Computed values

L12 Pt3Fe (space group No. 221) by SCAN (remark: not the ground state) => net magnetic moment μ 1.16 μ_B/atom [experiment: Pt3Fe (disordered, Fm-3m): saturation moment per atom 1 μB (disordered by plastic deformation, 24.9 at.% Fe)]
NpSO5, two-dimensional crystal, +3.6% biaxial strain in its plane by N12 => net magnetic moment μ 0.14 μ_B/atom
rhombohedral TcCuF6 (technetium copper fluoride) (space group No. 148) by r²SCAN => length of lattice vector a 4.917 angstrom, unit-cell edge length c 13.91 angstrom, ρ_calc 4.712 g/cc, average nearest-neighbour interatomic distance 1.930 angstrom, shortest bond length from F to its first coordination sphere 1.913 angstrom, longest F bond length in the first coordination shell 2.043 angstrom
orthorhombic Pt-Co compound PtCo3 (space group No. 44) by LDA => frequency of the lowest Γ-point optical mode (negative values denote imaginary frequencies) 135.6 1/cm